DFT results

According to PBEsol, the (0 0 1) facet of NbIr2 (No. 141) (12.0 Å thin film) has a vacuum work function of 4.97 eV. According to TM, the (100) surface of YbGa2Al2 (I4/mmm) (6.2 Å film) (remark: doubtful: the cell isn't fully relaxed) has a vacuum work function of 4.27 eV. At the r2SCAN level, the (100) surface of La2Cu2Ga (Immm) (4.3 Å film) shows a vacuum work function of 2.83 eV. At the r2SCAN level, the (10-10) facet of InSbTe2 (No. 166) (5.1 Å thin film) shows a vacuum work function of 4.50 eV. At the BEEF-vdW level, the (1 1 0) facet of TaPt (No. 123) (5.9 Å thin film) shows a vacuum work function of 4.66 eV. At the r²SCAN+SOC level, a free-standing 2D crystal of Mo2ReSSe5 (No. 8) (2-layer) (remark: doubtful) shows a vacuum work function of 4.09 eV. According to PBEsol, the (1 0 1) facet of BaCo6As4 (No. 139) (3.7 Å thin film) (remark: doubtful) has a vacuum work function of 4.07 eV. At the HISS level, the (10-10) facet of Hf6ZnSn2 (No. 189) (6.6 Å thin film) shows a vacuum work function of 3.95 eV. According to HSE12s, the (10-10) facet of Zr3Pt2AuAl3 (No. 189) (17.7 Å thin film) has a vacuum work function of 3.60 eV. According to r²SCAN+SOC, the (11-20) facet of La2AgIn3 (No. 156) (7.3 Å thin film) has a vacuum work function of 3.63 eV. At the PBEsol level, the (10-11) facet of ScInO (No. 166) (8.9 Å thin film) shows a vacuum work function of 3.61 eV. According to r²SCAN+D3(BJ), the (010) surface of InAlSb2 (Cm) (11.2 Å film) has a vacuum work function of 4.39 eV. According to PBEsol, the (100) surface of HfZrMo (I4mm) (5.0 Å film) has a vacuum work function of 3.55 eV. At the PBEsol level, the (1 0 0) facet of GaBi2 (No. 139) (9.3 Å thin film) shows a vacuum work function of 4.15 eV. According to r2SCAN, a thin film exposing the (001) face of Y6Ru5Ag (≈7-Å-thick layer, film plane {110} in the underlying cubic frame, outermost Ru exchanged for Os) has a vacuum work function of 3.86 eV. According to HSE06, the (10-10) facet of BaY3Ru (No. 194) (6.7 Å thin film) has a vacuum work function of 2.63 eV. At the HSE06 level, the (110) surface of ScCo (Pm-3m) (10.9 Å film) shows a vacuum work function of 4.24 eV. At the rev-vdW-DF2 level, the (0 1 0) facet of Al2B3As3Sb2 (No. 44) (3.7 Å thin film) (remark: doubtful: the cells may differ in a second way, such as a distortion that only some of them made, so their differences needn't come from the stated change) shows a vacuum work function of 4.92 eV. At the r2SCAN level, the (010) surface of ZnSn4 (Ccce) (11.8 Å film) shows a vacuum work function of 3.90 eV. At the r2SCAN level, the (0 0 1) facet of Y2Pt6Al (No. 12) (12.0 Å thin film) shows a vacuum work function of 4.63 eV. At the r2SCAN level, a (110) film of ScZrPtPd (about 9 Å thick, with Cu for the outermost Pd) shows a vacuum work function of 3.57 eV. At the HSE06 level, the (1 1 0) facet of HfZrAuAg (No. 99) (7.3 Å thin film) shows a vacuum work function of 4.28 eV. At the HSE06 level, the (001) surface of Hf2Ti2N3 (C2/m) (10.1 Å film) shows a vacuum work function of 3.44 eV. At the HSEsol level, the (11-20) facet of Ti2VC (No. 194) (7.3 Å thin film) shows a vacuum work function of 3.35 eV.